DFT results

At the r2SCAN meta-GGA level, Na2SrBr4 [C2/m] shows a mean electronic dielectric constant ε∞ of 2.690 and a directionally averaged long-wavelength refractive index of 1.640.

According to PET-MAD-S 1.6 (machine-learned potential), TiNbSi [No. 139] has a GH of 86.66 GPa, an E_Hill of 220.3 GPa, a single-crystal elastic constant C11 of 233.9 GPa, a single-crystal elastic constant C12 of 128.1 GPa, a single-crystal elastic constant C13 of 100.3 GPa and a single-crystal elastic constant C33 of 326.8 GPa.

According to optPBE-vdW, cubic perovskite barium metasilicate (remark: without LO-TO splitting) has a maximum zone-center phonon frequency (no LO-TO splitting) of 494 cm-1.

According to GGA-PBEsol, ZnCuLa2Si2 [No. 187] (remark: without LO-TO splitting) has a maximum zone-center phonon frequency (no LO-TO splitting) of 330 cm-1.

At the EAM (force field) level, PtAu5 [C2/m] (remark: without LO-TO splitting) shows a maximum zone-center phonon frequency (no LO-TO splitting) of 226 cm-1.

At the HSE06 hybrid DFT level, VSr3O4 [No. 13] shows a calculated minimum direct energy gap of 3.037 eV and a maximum atom-resolved spin moment of 2.476 μB.

According to r2SCAN meta-GGA, Rh2LaB2O [No. 139] has a density of states within about 0.2 eV of the Fermi energy of 0.336 states/eV per atom.

At the r2SCAN meta-GGA level, HfZnN2 [No. 156] (at a pressure of 20 GPa) shows a volume strain εV of -7.872 %.

At the DFT-LDA level, GeSb2S2Te2 [No. 160] shows an atomic volume of 25.4 Å³ per atom.

According to r2SCAN meta-GGA, V2GaInAs4 [No. 38] has a formation enthalpy of -0.24 eV per atom.

According to MACE-MPA-0 (machine-learned potential), TiScP2 [No. 166] (at a pressure of 20 GPa) has an atomic volume of 14.7 Å³ per atom.

According to GGA-PBEsol, BaAg2SiSe4 [I-42m] has a formation enthalpy of -0.77 eV per atom.

According to BEEF-vdW, D022 tantalum trialuminide ((001) in-plane biaxial strain of +2%, no out-of-plane cell relaxation) has a lowest zone-center optical phonon frequency (negative if imaginary) of 151.7 cm-1.

At the G0W0+BSE level, Al4GaN5 [No. 87] (+1% [001] uniaxial strain) shows an index of refraction at 589 nm (excitons included) of 2.335.

At the GGA-PBEsol level, Ga4ZnAs4S [No. 160] shows a hole effective mass (harmonic mean over directions) of 0.105 m0, a GH of 41.41 GPa, an E_Hill of 103.8 GPa, a single-crystal elastic constant C11 of 133.6 GPa and a single-crystal elastic constant C12 of 42.25 GPa.

According to MS2, GeSiCSn [No. 156] (at a pressure of 15 GPa) has a density of states within about 0.2 eV of the Fermi energy of 0.024 states/eV per atom.

According to MACE-MPA-0 (machine-learned potential), Sn7S5SeTe [No. 160] has a lowest zone-center optical phonon frequency (negative if imaginary) of -45.53 cm-1.

According to GFN1-xTB (tight binding), ZrSi3C4 [No. 115] (remark: doubtful: the cell is unstable against strain in DFT) has a single-crystal elastic constant C11 of 346.9 GPa, a single-crystal elastic constant C12 of 62.06 GPa, a single-crystal elastic constant C13 of 124.2 GPa, a single-crystal elastic constant C33 of 236.2 GPa and a single-crystal elastic constant C44 of -4.91 GPa.

According to MS-PBEl, Ir3CoSb4S4 [No. 146] has an atomic volume of 18.0 Å³ per atom.

According to r2SCAN meta-GGA, Zr2SiGeO8 [No. 119] has a lowest zone-center optical phonon frequency (negative if imaginary) of 122.6 cm-1, a mean electronic dielectric constant ε∞ of 4.013, a directionally averaged long-wavelength refractive index of 2.003 and a Δn (ne − no) of 0.070.

According to GGA-PBEsol, InGa3PAs3 [P3m1] has a formation enthalpy of -0.26 eV per atom.

According to HSE06 hybrid DFT, NaYOS [No. 166] has a lowest zone-center optical phonon frequency (negative if imaginary) of 107.9 cm-1.

According to PBEsol+DMFT, InAu2Pd [No. 225] has a calculated VBM–CBM gap of 0.00 eV.

At the AM05 level, ZnTi2N [No. 194] (+2.4% [1-100] uniaxial strain) shows an atomic volume of 13.0 Å³ per atom.

According to r2SCAN meta-GGA, Ru4ZrHf3Sb4 [No. 215] has a theoretical density of 10.12 g/cc, an average distance from each atom to its closest neighbor of 2.721 Å, a unit-cell edge length a of 6.292 Å, an average nearest-neighbor distance around Hf (CN = 4) of 2.721 Å and an average nearest-neighbor distance around Zr (CN = 4) of 2.736 Å.

According to HSE06 hybrid DFT, Y6SnSiC2 [Fm-3m] has an atomic volume of 22.6 Å³ per atom.

According to HISS+SOC, NbGe [No. 194] (cell parameters taken from HfGe) has a density of states within about 0.2 eV of the Fermi energy of 0.866 states/eV per atom and a mean Fermi velocity ⟨vF⟩ of 4.138 10⁵ m/s.

According to rev-vdW-DF2, In2MnMgF6 [Fm-3m] (remark: doubtful: it includes the strain energy of another functional's geometry) has a formation enthalpy of -2.52 eV per atom.

According to r²SCAN+D3(BJ), MoSSe [No. 8] (ε_biax = +0.75% in the (100) plane) has a lowest zone-center optical phonon frequency (negative if imaginary) of 122.3 cm-1.

According to GGA-PBEsol, ZnPt3 [No. 187] has a density of states within about 0.2 eV of the Fermi energy of 0.829 states/eV per atom, a mean Fermi velocity ⟨vF⟩ of 4.752 10⁵ m/s, an unscreened plasma energy averaged over polarisation directions of 6.868 eV, a Drude ħω_p (ab-plane component) of 7.375 eV, a Drude plasma energy ħω_p along the c axis of 5.720 eV and a (ρλ)_avg over directions of 6.584 10⁻¹⁶ Ω m².

According to GGA-PBEsol, ZnHgMg2Te4 [No. 115] has a lowest zone-center optical phonon frequency (negative if imaginary) of 22.73 cm-1.

At the HISS+SOC level, ZnAg2Cl4 [No. 121] shows a Debye temperature from elastic wave velocities of 109.2 K.